DFT results

crystal; case; functional; remark; nearest-neighbor distance from the molecule's Hf to inhibitor H [Å]; height of the precursor Hf atom above the topmost heavy atom of the undisturbed layer [Å]; net charge of the adsorbed molecule by Bader charge analysis [e]
bare Ru(0001); "tetrakis(dimethylamido)hafnium adsorbed on a full inhibitor layer of bis(dimethylamino)dimethylsilane (bound by SiMe2(NMe2)2 → SiC6H17N2* + ½ H2; 1.9 per nm²), 1.57 nm² cell"; r2SCAN+rVV10; -; 3.22; 2.1; 0.00
clean (110) facet of W; "(cyclopentadienyl)trimethoxohafnium adsorbed on a full inhibitor layer of butanethiol (bound by BuSH → C4H9* + S* + ½ H2; 2.7 per nm²), surface cell area 1.48 nm²"; r2SCAN+rVV10; -; 3.15; 1.5; -0.02
amorphous Si3N4 film surface with NH2 and NH site densities of 4.3 and 4.3 nm⁻², respectively; "HfCl4 adsorbed on a full inhibitor layer of pivalic acid (bound by tBuCOOH + NH2* → C5H9O2* + NH3; 3.4 per nm²), surface cell area 1.16 nm²"; r2SCAN+rVV10; "one patch of a glass that a learned potential made; the slab has a lower form"; 3.00; 2.2; 0.00
amorphous HfO2 film surface with an areal OH density of 6.7/nm²; "methoxo(methyl)bis(methylcyclopentadienyl)hafnium adsorbed on a full inhibitor layer of butanethiol (bound by BuSH + OH* → C4H9S* + H2O; 3.3 per nm²), surface cell area 1.19 nm²"; r2SCAN+rVV10; one patch of a glass that a learned potential made; 3.17; 0.8; 0.01